Computed values

With rev-vdW-DF2, we obtain for Ta3WC4 in C2/m a DOS near EF (about ±0.4 eV) of 0.354 states/eV per atom.

Calculations on Ag on the Mg site in half-Heusler NiMgSb (1 of 8 replaced) with PBEsol+DMFT yield a largest persistent d-electron local moment in the paramagnet of 0.069 μ_B and a maximum instantaneous local moment of a d shell of 0.919 μ_B.

With DFT (r2SCAN), we obtain for In on the W site in MoPt2-type Pt₂W (1 of 9 replaced) a substitution energy of 0.41 eV.

Calculations on a neutral Y-on-Te antisite in Y5SnTe4 in I4/m (30-atom cell) with DFT (r2SCAN) yield a DOS near EF (about ±0.4 eV) of 0.483 states/eV per atom.

When SrSeO3 (phase not stated) is measured, the formation enthalpy is -250.4 kcal/mol (298 K). Calculations on strontium selenite in P2₁/m with DFT (r2SCAN) yield an E_form of -2.09 eV/atom.

With r²SCAN+SOC, we obtain for Sn substituting for Al in Pt3Al in Pm-3m (1 in 8) (remark: doubtful: it includes the strain energy of another functional's geometry) a substitution energy of 1.40 eV.

Calculations on the neutral Sc vacancy (site 1 of 2) in AgScTe₂ in P2/m (32-site supercell, all Δμ = 0 relative to the elemental phases) with DFT (PBEsol) yield an E_f of 3.60 eV.

Calculations on Al₂Pd in Fm3̄m with DFT-LDA yield a DOS near EF (about ±0.2 eV) of 0.385 states/eV per atom and an average Fermi velocity of 10.62 10⁵ m/s.

With HSE06+D3, we obtain for a sheet of NbSe2Br2 in C2/m (1 layer) an average distance from each atom to its closest neighbor of 2.524 Å, a vertical distance between the top and bottom atoms of 4.338 Å, a lattice parameter along the a axis of 6.652 Å and a unit-cell parameter b of 11.63 Å.

Calculations on Zn on the Ga site (site 1 of 3) in Ga₄InPt₃Ca₂ in C222 (1 of 12 replaced) with optB88-vdW (remark: doubtful: it includes the strain energy of another functional's geometry) yield a substitution energy of 0.27 eV.

With DFT (PBEsol), we obtain for ZnCd₃Te₄ in Pmc2₁ a mean atomic volume of 32.5 Å³/atom.

Calculations on the (110) surface of TlPS3 in Immm (15.4 Å film) with DFT (PBEsol) yield a calculated band gap Eg of 1.62 eV.

With hybrid DFT (HSE06), we obtain for the (1 1 0) CsBr₂ surface in I4/mmm (slab thickness = 3.4 Å) a CBM depth below vacuum of 2.74 eV.

Calculations on a neutral Se-on-Pb antisite defect (site 1 of 2) in Pb₂SeTe in C2/m (calculated in a cell of 36 atoms) with DFT (r2SCAN) yield an average outward movement of the atoms coordinating the defect site of -0.003 Å and a displacement d_max of the most displaced host atom of 0.397 Å.

With HSE06+D3(BJ), we obtain for Bi on the Se site in Zr₃Se₂Te₄ in P3̄m1 (1 of 8 replaced) a DOS near EF (about ±0.4 eV) of 0.211 states/eV per atom.

When bulk MnNi3 (ordered fcc, Pm-3m) is measured, the band gap is 0 eV (metallic, no gap). With hybrid DFT (HSE06), we obtain for the (100) surface of MnNi3 in I4/mmm (5.3 Å film) a calculated band gap Eg of 0.00 eV.

With DFT-LDA, we obtain for ZrSn3S6Te2 in Cm a DOS near EF (about ±0.4 eV) of 0.217 states/eV per atom.

Calculations on a sheet of In2SeS with HISS yield an ionization potential (IP) of 6.94 eV.

With PET-OMat-S (machine-learned potential), we obtain for CoFe₅Mn₃ in Imm2 a bulk modulus of 159 GPa.

With MACE-MPA-0+D3(BJ) (machine-learned potential), we obtain for Mo substituting for Al in CuAlTe2 in I-42d (1 in 8) a substitution energy of 2.76 eV.

Calculations on Ga₃Pd in Cmcm with DFT (r2SCAN) yield a mean atomic volume of 16.5 Å³/atom.

Calculations on a neutral Zn-on-Mg antisite defect (next to 8 Mg and 2 Zn) in ZnMg₁₁Ba in P1̄ (26-site supercell, all Δμ = 0 relative to the elemental phases) with MACE-MPA-0 (machine-learned potential) yield an E_f of -0.15 eV.

Calculations on the neutral Ni vacancy in ZnNi₂Ca₂ in Immm (40-site supercell, all Δμ = 0 relative to the elemental phases) with vdW-DF2 (remark: doubtful: it includes the strain energy of another functional's geometry) yield an E_f of 1.08 eV.

Calculations on Si on the C site in MAX-phase GaTi₂C (Si doping level: 25%) with r²SCAN+D3(BJ) yield a DOS near EF (about ±0.4 eV) of 0.503 states/eV per atom.

Calculations on Sn on the W site in WMnN₂ in P6₃/mmc (1 of 8 replaced) with hybrid DFT (HSE06) (remark: doubtful: it includes the strain energy of another functional's geometry) yield a substitution energy of 7.25 eV.

With r²SCAN+D3(BJ), we obtain for a neutral In-on-Se antisite (site 1 of 3) in In4Se3S in Imm2 (32-atom cell) an average outward movement of the atoms coordinating the defect site of 0.169 Å and a displacement d_max of the most displaced host atom of 1.384 Å.

With DFT (PBEsol), we obtain for Ta on the Zr site in Bi₂FeZr₃Hf₃ in P6̄2m (Ta doping level: 16.7%) a DOS near EF (about ±0.4 eV) of 0.850 states/eV per atom.

With LDA+U, we obtain for MnCuCs₂I₂Cl₄ in Fmmm a maximum local spin moment of 4.417 μ_B.

With PET-OMat-S (machine-learned potential), we obtain for a neutral Al-on-Fe antisite defect in Al₉Fe₂Ba in P6/mmm (24-site supercell, all Δμ = 0 relative to the elemental phases) an E_f of 1.77 eV.

With hybrid DFT (HSE06), we obtain for the (1 1 0) WLiNa₃O₅ surface in P1̄ (slab thickness = 8.7 Å) an average distance from each atom to its closest neighbor of 2.001 Å, a distance between the top and bottom atomic planes of the slab of 7.079 Å and a minimum nearest-neighbour distance of 1.804 Å.

Calculations on Cu8SiGe3 in I4mm with DFT (r2SCAN) yield a DOS near EF (about ±0.4 eV) of 0.319 states/eV per atom and an E_mix (ref. Cu₂Ge and Cu₂Si, both P4/nmm) of 3.475 meV per atom.

Calculations on Se on the N site (next to 3 Nb and 3 Ta) in Nb₃Ta₂CN₄ in P6̄m2 (1 of 16 replaced) with hybrid DFT (HSE06) yield a substitution energy of 3.91 eV.